Calculated properties

thermal atomic layer deposition of W on W(110) from W(CH3)6 and (CH3)2NNH2, with W(CH3)6 dosed first, doses: 10 Pa for 2 s then 100 Pa for 10 s, with 5 s purges
functional: a mean-field microkinetic model on RPBE//rev-vdW-DF2 (worse than guessing on published processes)
remark: this model missed its lab check; the model has no sink for the precursor's carbon, so any that stays limits growth; saturation is unsure, as dense layers rebuild the surface; no growth of W, with solid C favoured; that may be false, as this functional puts deposition too far uphill
net W growth per cycle (100 °C): 0.00 atoms/nm²
net W growth per cycle (200 °C): 0.00 atoms/nm²
net W growth per cycle (300 °C): 0.00 atoms/nm²
net W growth per cycle (400 °C): 0.00 atoms/nm²